formula; case; theory; remark; film energy relative to the polar orthorhombic phase (Pca2_1) film [meV per formula unit]
gallium-doped Hf₀.₅Zr₀.₅O₂, monoclinic P21/c polymorph, 6.25% cation-site substitution, 1.56% of O sites vacant as compensation; coherent with the (111) plane of the polar phase at -1% biaxial strain, in its own most stable orientation, one SQS supercell (Hf₁₅Zr₁₅Ga₂O₆₃); r²SCAN+rVV10; "not checked against measurements; the monoclinic phase is strongly distorted"; 5.9
antipolar orthorhombic (Pbca) HfO2 with Sr on 3.12% of the cation sites and compensating vacancies on 1.56% of the O sites; clamped to the polar phase's (001) plane at +3% biaxial strain, in its own lowest orientation, one quasi-random Hf31SrO63 cell; DFT (PBEsol); not checked against measurements; -35.7
tetragonal polymorph of ZrO₂ (P42/nmc); epitaxially strained to the (111) plane of the polar phase at -2% biaxial strain, in its own lowest-energy orientation; DFT-LDA; the same calculation in r2SCAN+rVV10 missed its lab check; -9.1
barium-doped ZrO₂, monoclinic P21/c polymorph, 3.12% cation-site substitution, 1.56% of O sites vacant as compensation; coherent with the (001) plane of the polar phase at -2% biaxial strain, in its own most stable orientation, one SQS supercell (Zr₃₁BaO₆₃); r2SCAN meta-GGA; not checked against measurements; -26.3
antipolar orthorhombic (Pbca) Hf0.5Zr0.5O2 with Y on 6.25% of the cation sites and compensating vacancies on 1.56% of the O sites; clamped to the polar phase's (001) plane at 0% biaxial strain, in its own lowest orientation, one quasi-random Hf15Zr15Y2O63 cell; DFT (PBEsol); not checked against measurements; -8.4
Ge-doped m-ZrO₂ (P21/c), 6.25 cat% Ge; coherent with the (001) plane of the polar phase at -3% biaxial strain, in its own most stable orientation, one SQS supercell (Zr₃₀Ge₂O₆₄); r2SCAN meta-GGA; not checked against measurements; -52.0
tetragonal (P42/nmc) phase of Hf₀.₅Zr₀.₅O₂ doped with Sc on 6.25% of cation sites, with 1.56% of the O sites vacant for charge compensation; coherent with the (001) plane of the polar phase at -3% biaxial strain, in its own most stable orientation, one SQS supercell (Hf₁₅Zr₁₅Sc₂O₆₃); DFT (PBEsol); the same calculation in r2SCAN+rVV10 missed its lab check; -2.3
tetragonal polymorph of Hf₀.₅Zr₀.₅O₂ (P42/nmc); coherent with the (001) plane of the polar phase at +1% biaxial strain, in its own most stable orientation, one SQS supercell (Hf₁₆Zr₁₆O₆₄); r²SCAN+rVV10; this method missed its lab check; 61.2
Ce-doped m-Hf₀.₅Zr₀.₅O₂ (P21/c), 6.25 cat% Ce; coherent with the (001) plane of the polar phase at -2% biaxial strain, in its own most stable orientation, one SQS supercell (Hf₁₅Zr₁₅Ce₂O₆₄); HSE06 on r²SCAN+rVV10 geometries; not checked against measurements; -38.2
polar orthorhombic (Pca21) HfO2; clamped to the polar phase's (101) plane at 0% biaxial strain, in its own lowest orientation; HSE06 on r²SCAN+rVV10 geometries; not checked against measurements; 0.0
tetragonal (P42/nmc) phase of Hf₀.₅Zr₀.₅O₂ doped with Gd on 6.25% of cation sites, with 1.56% of the O sites vacant for charge compensation; coherent with the (001) plane of the polar phase at +1% biaxial strain, in its own most stable orientation, one SQS supercell (Hf₁₅Zr₁₅Gd₂O₆₃); HSE06 on r²SCAN+rVV10 geometries; "the same calculation in r2SCAN+rVV10 missed its lab check; the tetragonal cell is distorted, and is tetragonal only on average"; 24.8
Mg-doped polar orthorhombic ZrO₂ (Pca2₁) with Mg on 3.12% of cation sites and charge-compensating vacancies on 1.56% of O sites; coherent with the (111) plane of the polar phase at -2% biaxial strain, in its own most stable orientation, one SQS supercell (Zr₃₁MgO₆₃); DFT-LDA; not checked against measurements; 0.0
tetragonal (P42/nmc) phase of ZrO₂ doped with Y on 6.25% of cation sites, with 1.56% of the O sites vacant for charge compensation; coherent with the (001) plane of the polar phase at -3% biaxial strain, in its own most stable orientation, one SQS supercell (Zr₃₀Y₂O₆₃); DFT (PBEsol); the same calculation in r2SCAN+rVV10 missed its lab check; -35.5
Ce-doped m-HfO₂ (P21/c), 6.25 cat% Ce; coherent with the (001) plane of the polar phase at +2% biaxial strain, in its own most stable orientation, one SQS supercell (Hf₃₀Ce₂O₆₄); DFT-LDA; not checked against measurements; -66.4
Ca-doped polar orthorhombic ZrO₂ (Pca2₁) with Ca on 3.12% of cation sites and charge-compensating vacancies on 1.56% of O sites; coherent with the (001) plane of the polar phase at 0% biaxial strain, in its own most stable orientation, one SQS supercell (Zr₃₁CaO₆₃); r2SCAN meta-GGA; not checked against measurements; 0.0
Ca-doped polar orthorhombic Hf₀.₅Zr₀.₅O₂ (Pca2₁) with Ca on 3.12% of cation sites and charge-compensating vacancies on 1.56% of O sites; coherent with the (111) plane of the polar phase at +2% biaxial strain, in its own most stable orientation, one SQS supercell (Zr₁₆Hf₁₅CaO₆₃); HSE06 on r²SCAN+rVV10 geometries; not checked against measurements; 0.0
Gd-doped polar orthorhombic ZrO₂ (Pca2₁) with Gd on 6.25% of cation sites and charge-compensating vacancies on 1.56% of O sites; coherent with the (001) plane of the polar phase at 0% biaxial strain, in its own most stable orientation, one SQS supercell (Zr₃₀Gd₂O₆₃); DFT-LDA; not checked against measurements; 0.0
tetragonal polymorph of ZrO₂ (P42/nmc) with titanium replacing 6.25% of the host cations; coherent with the (111) plane of the polar phase at 0% biaxial strain, in its own most stable orientation, one SQS supercell (Zr₃₀Ti₂O₆₄); DFT (PBEsol); the same calculation in r2SCAN+rVV10 missed its lab check; 18.9
tetragonal (P42/nmc) phase of HfO₂ doped with Mg on 3.12% of cation sites, with 1.56% of the O sites vacant for charge compensation; coherent with the (111) plane of the polar phase at +3% biaxial strain, in its own most stable orientation, one SQS supercell (Hf₃₁MgO₆₃); DFT (PBEsol); "the same calculation in r2SCAN+rVV10 missed its lab check; the tetragonal cell is distorted, and is tetragonal only on average"; -1.3
tetragonal polymorph of Hf₀.₅Zr₀.₅O₂ (P42/nmc) with germanium replacing 6.25% of the host cations; coherent with the (001) plane of the polar phase at +2% biaxial strain, in its own most stable orientation, one SQS supercell (Hf₁₅Zr₁₅Ge₂O₆₄); HSE06 on r²SCAN+rVV10 geometries; "the same calculation in r2SCAN+rVV10 missed its lab check; the tetragonal cell is distorted, and is tetragonal only on average"; -14.0
Al-doped polar orthorhombic HfO₂ (Pca2₁) with Al on 6.25% of cation sites and charge-compensating vacancies on 1.56% of O sites; coherent with the (111) plane of the polar phase at -1% biaxial strain, in its own most stable orientation, one SQS supercell (Hf₃₀Al₂O₆₃); r²SCAN+rVV10; not checked against measurements; 0.0
polar orthorhombic (Pca21) HfO2 with Ti on 6.25% of the cation sites; clamped to the polar phase's (111) plane at 0% biaxial strain, in its own lowest orientation, one quasi-random Hf30Ti2O64 cell; r²SCAN+rVV10; not checked against measurements; 0.0
monoclinic (P21/c) Hf0.5Zr0.5O2 with Mg on 3.12% of the cation sites and compensating vacancies on 1.56% of the O sites; clamped to the polar phase's (001) plane at -3% biaxial strain, in its own lowest orientation, one quasi-random Zr16Hf15MgO63 cell; r2SCAN meta-GGA; not checked against measurements; -42.5
strontium-doped ZrO₂, monoclinic P21/c polymorph, 3.12% cation-site substitution, 1.56% of O sites vacant as compensation; coherent with the (111) plane of the polar phase at +2% biaxial strain, in its own most stable orientation, one SQS supercell (Zr₃₁SrO₆₃); DFT (PBEsol); not checked against measurements; -12.9
Ti-doped m-Hf₀.₅Zr₀.₅O₂ (P21/c), 6.25 cat% Ti; coherent with the (111) plane of the polar phase at +2% biaxial strain, in its own most stable orientation, one SQS supercell (Hf₁₅Zr₁₅Ti₂O₆₄); r2SCAN meta-GGA; not checked against measurements; -15.8
monoclinic (P21/c) HfO2 with Ba on 3.12% of the cation sites and compensating vacancies on 1.56% of the O sites; clamped to the polar phase's (111) plane at -2% biaxial strain, in its own lowest orientation, one quasi-random Hf31BaO63 cell; r²SCAN+rVV10; "not checked against measurements; the monoclinic phase is strongly distorted"; 23.6
Ca-doped polar orthorhombic HfO₂ (Pca2₁) with Ca on 3.12% of cation sites and charge-compensating vacancies on 1.56% of O sites; coherent with the (001) plane of the polar phase at 0% biaxial strain, in its own most stable orientation, one SQS supercell (Hf₃₁CaO₆₃); DFT-LDA; not checked against measurements; 0.0
tetragonal (P42/nmc) phase of Hf₀.₅Zr₀.₅O₂ doped with La on 6.25% of cation sites, with 1.56% of the O sites vacant for charge compensation; coherent with the (111) plane of the polar phase at -2% biaxial strain, in its own most stable orientation, one SQS supercell (Hf₁₅Zr₁₅La₂O₆₃); r²SCAN+rVV10; "this method missed its lab check; the tetragonal cell is distorted, and is tetragonal only on average"; -11.2